{"formula": "the aqueous cleavage of the Si-O bond of Si(OSiH3)(OH)2-OSiH3 (a cluster model of SiO2) by two HF", "case": "3 further explicit waters, etchant at 1 mol/L, its parts already together, associative path", "xc": "ωB97M-V/SMD//B3LYP-D4", "remark": "this method missed its lab check", "electronic energy of the reactant complex relative to the separated reactants [kJ/mol]": -36.8, "electronic energy of the first transition state relative to the separated reactants (Si-F forms and H transfer) [kJ/mol]": -18.9, "electronic energy of the first intermediate relative to the separated reactants (adduct) [kJ/mol]": -35.1, "electronic energy of the second transition state relative to the separated reactants (H transfer) [kJ/mol]": -31.9, "electronic energy of the second intermediate relative to the separated reactants (adduct) [kJ/mol]": -34.6, "electronic energy of the third transition state relative to the separated reactants (Si-O breaks) [kJ/mol]": -30.1}
{"formula": "Si", "case": "Mn_i, charge +1, spin 2, about C3v symmetry, nucleus: Si with 4 Si at 2.34 to 2.41 Å and 1 Mn at 2.47 Å, 2.47 Å from the atom with the most spin, mean of 3 alike", "xc": "HSE06", "net spin on the atom (in its Voronoi cell) [electrons]": 0.040, "net s spin on the atom (in its PAW sphere) [electrons]": -0.002, "net p spin on the atom (in its PAW sphere) [electrons]": 0.013, "net d spin on the atom (in its PAW sphere) [electrons]": 0.003}
{"formula": "N on O's site in amorphous In2O3", "case": "at an O site originally bonded to In at 2.09 Å, In at 2.10 Å, In at 2.17 Å", "xc": "HSE06 (relaxed in HSE06)", "remark": "a learned potential made the glass; not checked against measurements, and a related check on crystals missed; one site in one model", "reaction energy of filling the O vacancy (negative if favourable) (from ½N2, charge 0 when empty and -1 when filled, Fermi level at the conduction band minimum) [eV]": 1.27, "reaction energy of filling the O vacancy (negative if favourable) (from ½N2, charge +2 when empty and -1 when filled, Fermi level at the conduction band minimum) [eV]": 2.07}
{"formula": "clean NiSi(010) slab (Miller indices referred to the Pnma cell with b shortest)", "case": "C atom (bonded to 2 H, C and Ga; one of 2 alike) of intact adsorbed GaEt3, at a coverage of 0.89/nm²", "xc": "PBEsol ΔSCF on r2SCAN+rVV10 geometries", "remark": "not checked against measurements; the thin slab distorts; the surface is metastable, as it has a lower form; partly dissociated, with a bond stretched by over 18%; at best metastable, as a reacted form is lower", "core-level C 1s binding-energy shift (relative to C bonded to 2 H, C and Ga in gaseous GaEt3, after adding the adsorbate-free surface's work function) [eV]": -1.35}